Simulation summary

Compound; Symmetry; Case; Functional; Remark; Result
hydroxylated (-111) surface of monoclinic HfO2 with 2.3 terminal and 2.3 bridging OH groups per nm²; -; Cl atom (bonded to W) of intact adsorbed WCl6, at a coverage of 0.76/nm²; PBEsol ΔSCF on r2SCAN+rVV10 geometries; "not checked against measurements; at best metastable, as a reacted form is lower; a bond of the surface opens; less sure, as electrons probably drifted into a level that the hole pulls down"; core-level Cl 2p3/2 binding-energy shift (relative to Cl bonded to W in gaseous WCl6) -2.04 eV
tetragonal ZrSiO4; I4_1/amd; complex formed by a substitutional La impurity at the Zr site and the H interstitial, charge -1, spin 1/2, about C1 symmetry, nucleus: O with 1 Si at 1.61 Å and 2 Zr at 2.20 to 2.22 Å, 2.22 Å from the atom with the most spin; PBEsol on HSE06 geometries; this charge is never the stable one; "isotropic ¹⁷O hyperfine coupling a 5.75 MHz; axial ¹⁷O hyperfine coupling b (A∥ = a + 2b) -0.47 MHz; quadrupole coupling eQVzz/h of ¹⁷O -2.41 MHz; net spin on the atom (in its Voronoi cell) 0.025 electrons"